Calculations on a La substitutional (LaMo) in Mo (Im-3m, No. 229) with RPBE on r2SCAN geometries (remark: not checked against measurements) yield a solution energy (against bulk La) of 3.00 eV.

With RPBE on r2SCAN geometries, we obtain for Zn replacing Co (ZnCo) in CoSi2 (Fm-3m, No. 225) (chemical potentials bounded by the elemental phases or spontaneous vacancy formation, competing compounds not considered) (remark: not checked against measurements) a solution energy (Co-rich, Zn from bulk Zn) of 2.17 eV and a solution energy (Si-rich, Zn from bulk Zn) of 0.94 eV.

With r2SCAN+rVV10 on r2SCAN geometries, we obtain for Co interstitial in a-MgSiO3 (+2 charge state, Fermi level at the middle of the gap, averaged over supercells using the most stable site in each) (remark: not checked against measurements; a learned potential made the glass; the glass settled further in some cells) a solution energy (against bulk Co) of 1.49 eV and a solution energy (against a free Co atom) of -3.40 eV.

Calculations on Ti on Ta's site in Ta4N5 (I4/m) (rich limits set by the pure elements or spontaneous vacancies, ignoring other compounds) with r2SCAN (remark: not checked against measurements) yield a solution energy (Ta-rich, Ti from bulk Ti) of -1.54 eV and a solution energy (N-rich, Ti from bulk Ti) of -3.50 eV.

With optB86b-vdW on r2SCAN geometries, we obtain for Ta replacing Nb (TaNb) in Nb2N (P-31m, No. 162) (remark: not checked against measurements) a solution energy (against bulk Ta and bulk Nb) of 0.01 eV.

Calculations on interstitial V in Mo2N (I41/amd) with RPBE on r2SCAN geometries (remark: not checked against measurements; the host's order may not be its lowest; the perfect host can distort, which makes this less sure) yield a solution energy (against bulk V) of 4.41 eV.

Calculations on one F atom captured by the V monovacancy in VC (Fm-3m, No. 225) (F in a V vacancy surrounded by 5 V and 10 C, C host atoms displaced from ideal sites, vacancy creation included, F supplied from F2 gas, removed V to pure V) with PBEsol on rescaled r2SCAN geometries (remark: not checked against measurements; run without spin, though r2SCAN would give the crystal moments) yield a solution energy (without zero-point energy) of 1.09 eV and a solution energy (with zero-point energy from r2SCAN) of 1.11 eV.

Calculations on Mo replacing Ti (MoTi) in TiSi (Pnma, No. 62) (chemical potentials bounded by the elemental phases or spontaneous vacancy formation, competing compounds not considered) with RPBE on r2SCAN geometries (remark: not checked against measurements) yield a solution energy (Ti-rich, Mo from bulk Mo) of 0.99 eV and a solution energy (Si-rich, Mo from bulk Mo) of -0.49 eV.

With DD-PBE0 on r2SCAN geometries, we obtain for an extra Fe atom in hydrogenated amorphous silicon nitride (SiN:H) with 20% H (charge 0, mean over cells' lowest sites) (remark: not checked against measurements; the glass is a bond-switching model; the glass settled further in some cells; the guest binds to a flaw of the glass in some cells; this method may prefer other sites) a solution energy (against a free Fe atom) of -2.48 eV.

With PBEsol on rescaled r2SCAN geometries, we obtain for one C atom captured by the P monovacancy in MoP (P-6m2, No. 187) (C coordinated by 6 Mo, vacancy formation energy included, C from CH4 releasing H2, removed P referenced to elemental P) (remark: not checked against measurements) a solution energy (without zero-point energy) of 3.65 eV and a solution energy (with zero-point energy from r2SCAN) of 3.07 eV.

With RPBE on rescaled r2SCAN geometries, we obtain for one Br atom captured by the Si monovacancy in IrSi (Pnma, No. 62) (Br with 6 Ir and 4 Si neighbors, incl. vacancy formation, μ_Br from HBr with H2 released, μ_Si from pure Si) (remark: not checked against measurements) a solution energy (without zero-point energy) of 4.67 eV and a solution energy (with zero-point energy from r2SCAN) of 4.67 eV.

Calculations on Pt on N's site in V2N (P-31m) (the lowest of the inequivalent sites) with RPBE on r2SCAN geometries (remark: not checked against measurements) yield a solution energy (against bulk Pt and N2) of 5.63 eV.